polar orthorhombic (Pca21) ZrO2 with Al on 6.25% of the cation sites and W on 3.12% of the cation sites, stress-free, one quasi-random Zr29Al2WO64 cell by r²SCAN (remark: not checked against measurements) → mean optical permittivity 4.95
the reaction MoCp2* → Mo(Cp)* + (Cp)* on Mo(321) by harmonic transition-state theory on RPBE//rev-vdW-DF2 (remark: the barrier may be too low, as DFT didn't follow the whole path) → log10 of the forward rate constant in s⁻¹ (200 °C) 10.2, log10 of the forward rate constant in s⁻¹ (300 °C) 10.7, log10 of the forward rate constant in s⁻¹ (400 °C) 11.0, log10 of the backward rate constant in s⁻¹ (300 °C, per site at unit coverages) 4.5
the gas-phase ion-pair formation e⁻ + Ta(NtBu)Cl3 → TaCl3⁻ + NtBu⁺ (rearranged) + e⁻ by PBE0-D3(BJ)//ωB97X-D3(BJ) (remark: not checked against measurements; the double hybrid and the other functionals disagree; a ground state's spin is unsure) → thermochemical threshold energy at 0 K 10.68 eV
Hf(NMe2)4 adsorbed on bare GaAs(110), molecular adsorbate, areal density 0.74 nm⁻² by rev-vdW-DF2//r2SCAN+rVV10 (remark: the same calculation in r2SCAN+rVV10 missed its lab check) → adsorption energy (negative if bound) -1.46 eV
orthorhombic Hf0.5Zr0.5O2(100) on amorphous SiO2, Hf atom (bonded to 6 O at 2.04 to 2.30 Å; 0.9 Å into the orthorhombic Hf0.5Zr0.5O2 from the interface) in a stack by r2SCAN ΔSCF on HSE06 geometries (remark: atoms' shifts narrowly missed their lab check; one small model of the interface; the alloy is an ordered stand-in; the frozen core made Hf's shifts 21% too large in test molecules) → core-level Hf 4f binding-energy shift (relative to the mean line inside the orthorhombic Hf0.5Zr0.5O2) 0.56 eV
a-In–Ga–Zn–O with cation ratio In:Ga:Zn = 2:1:1, In atom (bonded to 5 O at 2.11 to 2.18 Å), pristine, quenched model 4 by r2SCAN with semicore states (remark: such values missed their lab check, which had only other elements; a learned potential made the glass) → quadrupole coupling C_Q of ¹¹⁵In 300 MHz
amorphous SiO2 with 4.1 OH per nm², band of the N-C stretch of CH3 bonded to N (mixed with the N-C stretch of CH2 bonded to C and N; skeletal bend at Hf bonded to three N and O; the 2nd highest in wavenumber of 3 such; one mode per cell) at the reacting site after the step O-H* + Hf(NEtMe)4 → O-Hf(NEtMe)3* + HNEtMe, 1.5 nm² cell by r2SCAN+rVV10 (remark: not checked against measurements; one small patch, and a learned potential made the glass; the product may have lower forms) → infrared intensity (per cell, field normal to the surface) 1.9 km/mol
monoclinic HfO2 (P21/c), interstitial Co, charge +1, spin 1, about Ci symmetry, nucleus: Co with 4 O at 2.00 to 2.04 Å and 2 Hf at 2.48 Å, part of the defect and with the most spin by HSE06 (remark: not checked against measurements) → quadrupole coupling eQVzz/h of ⁵⁹Co 157 MHz, field-gradient asymmetry η 0.60
gaseous In(OAc)2, name: bis(acetato)indium by binary-encounter-Bethe (BEB) theory on Hartree-Fock orbitals with an ωB97M-V threshold (remark: not checked against measurements) → peak total electron-impact ionization cross section 16.9 Å², electron energy at the peak of the ionization cross section 92 eV
Si in place of one Mo atom 1.7 Å below the Si-terminated hexagonal MoSi2(10-11) surface, Si relaxes off the site by RPBE on rescaled rev-vdW-DF2 geometries (remark: the same calculation in rev-vdW-DF2 missed its lab check on pure metals) → substitution energy (Si taken from solid Si, Mo returned to solid Mo) 2.05 eV, segregation energy (from the like site 4.6 Å deep, negative if this site is favored) -2.05 eV
gas-phase dissociative electron attachment e⁻ + Ni(acac) → Ni + acac⁻, acac: acetylacetonato by ωB97M-V//ωB97X-D3(BJ) (remark: not checked against measurements) → thermochemical threshold energy at 0 K 1.33 eV
oxygen vacancy near the a-ZrO₂/a-Al₂O₃ interface, 5.4 Å into the amorphous ZrO₂ from interface 1, site bonded to 3 Zr, EF at the VBM of amorphous ZrO₂, vs. O₂ molecules by HISS (remark: one site in one model; a lower structure may be missing; not checked against measurements) → formation energy (charge +2) -3.32 eV
Ga₂O₃ (amorphous), Ga atom (bonded to 5 O; to 4 O without the defect; 1.83 Å from the defect) at an O vacancy (charge +2; the missing O was bonded to 3 Ga; nearest metals Ga at 1.8 Å, Ga at 2.2 Å, Ga at 2.4 Å, Ga at 2.4 Å and Ga at 3.2 Å) by r²SCAN (remark: such values missed their lab check; a learned potential made the glass; includes a lasting rearrangement of the glass) → quadrupole coupling C_Q of ⁷¹Ga -6.1 MHz, field-gradient asymmetry η 0.61
amorphous WO₃ with 4.1 × 10¹⁴ OH/cm² (model of W native oxide), reaction O-H* + MoO2Cl2 → O-MoO2Cl* + HCl at a full inhibitor layer of (dimethylamino)trimethylsilane (bound by SiMe3(NMe2) + H* → SiC3H9* + C2H7N; 2.7 per nm²), less one molecule per cell,, A = 1.46 nm², P = 10 Pa by transition-state theory on optB88-vdW//r2SCAN+rVV10 (remark: not checked against measurements; one patch of a glass that a learned potential made; with estimated vibrations) → Arrhenius activation energy of the reaction from the adsorbed state (400 °C) 1.41 eV, log10 of the rate constant of the reaction from the adsorbed state in s⁻¹ (400 °C) 2.7, log10 of the reverse rate constant in s⁻¹ (400 °C) 9.5, log10 of the reaction probability per collision (400 °C) -9.3
third transition state in the aqueous oxidation of the Ge-Si bond of Ge(SiH3)(OH)2-SiH3 (a cluster model of SiGe) by peracetic acid, 3 further explicit waters, etchant at 1 mol/L, multistep oxidation; at this point: Ge-O forms, Ge-Si breaks, O-O breaks and 2 H transfers by ωB97M-V/SMD//B3LYP-D4 → Ge-Si Wiberg bond order (bond to the leaving group) 0.67, intrinsic atomic orbital charge on the central Ge 0.69 e, intrinsic atomic orbital charge on the leaving Si 0.69 e, Ge-O Wiberg bond order (forming bond) 0.09
C_N at the 180° domain wall parallel to (21-30) in hexagonal wurtzite AlN, IDB*, 1 kink/2½ cells, kinks shift with the DW step, ε_biaxial = +2% ⊥ polar axis, q = -1, 1 defect/82 Å² of DW by LDA on r2SCAN+rVV10 geometries (remark: not checked against measurements) → barrier for the same area of wall without the defect 0.779 eV